First-principles data

| Formula | Space group | Functional | Result |
|---|---|---|---|
| filled β-Mn-type Mo$_{3}$Pd$_{2}$N | - | DFT-r2SCAN | mean Bader charge (Mo) 0.93 e; mean Bader charge (Pd) -0.63 e; mean Bader charge (N) -1.51 e |
| BaBeSiO$_{4}$ | Cm | r2SCAN shifted to the HSE06 gap | refractive index at long wavelengths 1.66; electronic permittivity 2.75; refractive index at 589 nm 1.67; birefringence at long wavelengths 0.016; birefringence at 589 nm 0.016; Abbe number 68 |
| Ca3CoScO6 | R-3c | GW (G₀W₀@r2SCAN) | calculated band gap 3.73 eV |
| rubidium tin telluride (Rb$_{2}$SnTe$_{5}$) | I4/mcm | DFT-HSE06 | calculated least direct gap 1.09 eV; calculated band gap with spin-orbit coupling 1.03 eV; calculated least direct gap with spin-orbit coupling 1.03 eV |
| orthorhombic Cs$_{2}$SO$_{4}$ | - | DFT-r2SCAN | r2SCAN gap without the coupling 6.04 eV |
| TlMnAs$_{3}$S$_{6}$ | P31c | DFT-r2SCAN | distance to the next valence band of its spin 0.00 eV |
| Y-Mg-In compound Y$_{2}$MgIn$_{3}$ | Fmmm | DFT-r2SCAN | nearest neighbours (Mg–In) 2.80 Å; nearest neighbours (Y–In) 3.34 Å |
| NbAsSe$_{5}$ | P2$_{1}$/m | r2SCAN+rVV10 | elastic constant (C11) 53.9 GPa; elastic constant (C12) 19.0 GPa; elastic constant (C13) 10.6 GPa; elastic constant (C22) 114 GPa; elastic constant (C23) 12.4 GPa; elastic constant (C33) 67.1 GPa |
| K$_{4}$W$_{2}$O$_{6}$S$_{2}$·3H$_{2}$O | C2/c | r2SCAN + SOC | valence spin splitting 0.00 meV; valence spin splitting coefficient α 0.00 eV Å; conduction spin splitting 0.00 meV; conduction spin splitting coefficient α 0.00 eV Å |
| Ca-Pt-Ga-Al compound Ca$_{2}$Pt$_{4}$Ga$_{3}$Al | P$\bar{4}$m2 | DFT-r2SCAN | states at the Fermi level per eV per atom of its element (Ca 3d) 0.37; states at the Fermi level per eV per atom of its element (Pt 5d) 0.22; states at the Fermi level per eV per atom of its element (Ga 4s) 0.064; states at the Fermi level per eV per atom of its element (Ga 4p) 0.44; states at the Fermi level per eV per atom of its element (Al 3p) 0.49 |
| bismuth cadmium iron oxide (BiCdFeO$_{4}$) | Cmcm | r2SCAN+U shifted to the HSE06 gap | refractive index at long wavelengths 2.26; electronic permittivity 5.12; refractive index at 589 nm 2.39; birefringence at long wavelengths 0.097; birefringence at 589 nm 0.107; Abbe number 11 |
| K5VI8 | Cmmm | r2SCAN+U+rVV10 | volume 46.2 Å³ per atom |
| copper gallium oxide (CuGa$_{5}$O$_{8}$) | F$\bar{4}$3m | DFT-r2SCAN | reflectance (450 nm) 11 %; reflectance (550 nm) 10 %; reflectance (633 nm) 9 %; reflectance (650 nm) 9 % |
| C10H12CdCl2CuN4O7 | P-1 | r2SCAN+rVV10 | electrons per atom (filled shells, O 2p) 4.9; band centre from the valence band top (filled shells, O 2p) -3.81 eV; electrons per atom (filled shells, N 2p) 3.2; band centre from the valence band top (filled shells, N 2p) -4.86 eV; electrons per atom (filled shells, H 1s) 0.5; band centre from the valence band top (filled shells, H 1s) -6.56 eV |
| calcium iridium arsenide (Ca$_{3}$Ir$_{2}$As$_{3}$) | Cmcm | DFT-r2SCAN | absorption of a small sphere in water (400 to 700 nm) 21 μm²/μm³; absorption of a small sphere in water (700 to 1350 nm) 8.0 μm²/μm³ |
| Co-Ag-Zn compound Co$_{2}$AgZn$_{9}$ | P4/mmm | r2SCAN + SOC | orbital moments (spins along c, Co) 0.077 μB; orbital moments (spins along c, Ag) 0.001 μB; orbital moments (spins along a, Co) 0.072 μB; orbital moments (spins along a, Ag) 0.003 μB |
| KTl$_{3}$Sb$_{2}$Se$_{6}$ | C2/m | r2SCAN+rVV10 | quadrupole coupling size (Sb) 153 MHz; highest NQR line (Sb) 45.9 MHz |
| indium uranium bromide (InUBr$_{6}$) | C2/m | r2SCAN+rVV10 | volume 35.9 Å³ per atom |
| gadolinium cobalt phosphide (Gd$_{2}$Co$_{12}$P$_{7}$) | P$\bar{6}$ | DFT-r2SCAN | volume 11.9 Å³ per atom |
| Sr-Pd-Ga compound SrPd$_{8}$Ga$_{4}$ | I4/mmm | DFT-r2SCAN | interband ε2 (3 eV) 11; interband ε2 (5 eV) 5.3 |
| Lu2Ni2In | Cmmm | DFT-r2SCAN | states at the Fermi level per eV per atom of its element (Lu 5d) 0.43; states at the Fermi level per eV per atom of its element (Lu 4f) 0.003; states at the Fermi level per eV per atom of its element (Ni 3d) 0.39; states at the Fermi level per eV per atom of its element (In 5s) 0.036; states at the Fermi level per eV per atom of its element (In 5p) 0.41 |
| Cs2Pd(SeO3)2 | C2/m | r2SCAN shifted to the HSE06 gap | onset of direct absorption at 1 per μm 3.67 eV; calculated onset above band gap 0.28 eV; onset of direct absorption at 10 per μm 3.96 eV; direct absorption at 589 nm 0.00 per μm; efficiency of an ideal solar cell 0.5 μm thick by direct absorption 0.9 % |
| C$_{18}$H$_{26}$N$_{6}$O$_{10}$ | P$\bar{1}$ | DFT-HSE06 | calculated band gap 4.73 eV |
| lanthanum iron carbide (La$_{2}$FeC) | Immm | r2SCAN+rVV10 | elastic constant (C44) 8.5 GPa; elastic constant (C55) 8.9 GPa; elastic constant (C66) 19.7 GPa |
| C$_{5}$H$_{4}$N$_{4}$O | P2$_{1}$/c | r2SCAN+rVV10 shifted to the HSE06 gap | refractive index at 589 nm (at 17° from a) 1.62; refractive index at 589 nm (along b) 1.96; refractive index at 589 nm (at 22° from c) 2.16 |
| PuNi4 | C2/m | DFT-r2SCAN | net magnetic moment 0.73 μB per atom |
| La4PTe3 | Cmmm | r2SCAN+rVV10 | wavelength (dip in reflectance) 670 nm; reflectance (dip in reflectance) 12 % |
| lithium thallium protactinium telluride (LiTlPaTe$_{3}$) | P2$_{1}$/m | r2SCAN+rVV10 | electron mass (along b) 4.8 m_e; electron mass (along a) 5.8 m_e; electron mass (normal to the ab plane) 40 m_e |
| cesium sodium thorium oxide (CsNaThO$_{3}$) | P2$_{1}$/m | DFT-r2SCAN | quadrupole coupling size (Na) 5.27 MHz; highest NQR line (Na) 2.78 MHz; field gradient Vzz (Th) 60.0 ×10²¹ V/m²; field gradient's asymmetry (Th) 0.39; quadrupole coupling size (Th) 4511 MHz; highest NQR line (Th) 1316 MHz |
| Co-Ni-Rh-Pt compound CoNiRhPt | I$\bar{4}$m2 | DFT-r2SCAN | nearest neighbours (Co–Pt) 2.60 Å; nearest neighbours (Co–Rh) 2.60 Å; nearest neighbours (Ni–Rh) 2.60 Å |
| Y2S2BrCl | Pmm2 | r2SCAN+rVV10 | band centre from the valence band top (filled shells, Cl 3p) -2.44 eV |
| silver lead rhodium fluoride (Ag$_{2}$PbRhF$_{8}$) | P2/m | DFT-r2SCAN | calculated whole band gap of the insulating spin 2.05 eV |